Simulation summary

Formula & Symmetry & System & measured & Functional & Remark & Result \\
\hline
Co1 Cu2 Se4 Si1 & I-42m & - & - & BEEF-vdW & not the ground state & D(E) averaged from about 0.2 eV below to about 0.2 eV above E_F 0.343 states/eV per atom; spin polarization near the Fermi level -78.59 %; largest local magnetic moment (spin contribution) 2.165 μB \\
magnesium lanthanum tin oxide (MgLa2SnO6) & R-3 & +2.4% uniaxial deformation along [0001] & - & PET-OMAD-S+D3(BJ) (machine-learned potential) & - & lowest q = 0 optical phonon frequency ν_opt (minus sign if imaginary) 43.96 1/cm \\
copper tin germanide (Cu10SnGe) & C2/m & at 6 GPa & - & DFT-LDA & - & D(E) averaged from about 0.4 eV below to about 0.4 eV above E_F 0.269 states/eV per atom \\
magnesium zinc tin oxide (Mg3ZnSn2O8) & P-3m1 & - & - & DFT (PBEsol) & - & formation energy -1.9 eV atom⁻¹ \\
chalcopyrite cadmium tin arsenide & - & - & Young's modulus = 75 GPa & DFT (r2SCAN) & - & Voigt–Reuss–Hill shear modulus 25.68 GPa; VRH Young's modulus 66.74 GPa; elastic constant C11 77.87 GPa; elastic constant C12 44.17 GPa; elastic constant C13 44.77 GPa; elastic constant C33 75.84 GPa \\
Ba1 O8 Si2 Sr2 Zn1 & P-3m1 & ε_biax = -1.5% in the (11-20) plane & - & DFT (PBEsol) & - & lowest q = 0 optical phonon frequency ν_opt (minus sign if imaginary) -45.13 1/cm; orientationally averaged electronic relative permittivity ε_r,∞ 3.572; n_∞ (orientational average) 1.890 \\
Se2 Sn1 Te2 Ti1 & C2/m & - & - & PET-MAD-S 1.6 (machine-learned potential) & doubtful: it relaxed to a cell whose proportions differ from the given one's by over 8% & K_0 20 GPa \\
indium gallium phosphide (InGa3P4) & Pmm2 & - & - & DFT (PBEsol) & - & V/N 21 Å3/atom \\